r2SCAN run on Li4TiSnN4 (lithium titanium tin nitride) in C2/m finished: energy of formation = -0.75 eV/atom
PBEsol run on Ge7S3Se4 in R3m (remark: doubtful: the gap is so narrow that the bands may be inverted) finished: mean electron mass = 0.11 m_e
WC run on Fe2B in C2/m finished: net moment = 1.33 μB/atom; vs measured: Fe2B (CuAl2 type, I4/mcm): saturation moment per atom 1.27 μB
PBEsol run on Mg2HfIn in C2/m finished: volume = 20.6 Å³/atom
r2SCAN run on intermetallic Nb2Ni3RhAl6 in I4mm, under an applied pressure of 5 GPa (remark: without LO-TO splitting) finished: top optical phonon = 385 cm-1
PET-OMAD-S (machine-learned potential) run on Li2SnGeSe2S2 in Fmm2 finished: lowest optical phonon at the zone centre (negative if imaginary) = -46.49 cm⁻¹
HSE06 run on Cu3Au-type TiPt3, +2% [111] uniaxial strain (remark: without LO-TO splitting) finished: top optical phonon = 181 cm-1
r2SCAN run on ScIn3GaN5 (scandium indium gallium nitride) in R3m finished: lowest optical phonon at the zone centre (negative if imaginary) = 51.90 cm⁻¹
SevenNet-l3i5 (machine-learned potential) run on SrCdOTe in P6_3mc finished: energy of formation = -1.53 eV/atom
WC run on high-temperature tetragonal niobium oxyphosphate, biaxially strained by +0.8% in the (100) plane finished: computed band gap = 3.21 eV
HSE06 run on intermetallic TaMo5Rh2 in P-4m2, same cell size and shape as TaV5Rh2 finished: computed band gap = 0.00 eV
rev-vdW-DF2 run on BaPbI (barium lead iodide) in R-3m, +1% [11-20] uniaxial strain finished: energy relative to the unstrained cell = 0.290 meV/atom, uniaxial stress, positive in tension = 0.203 GPa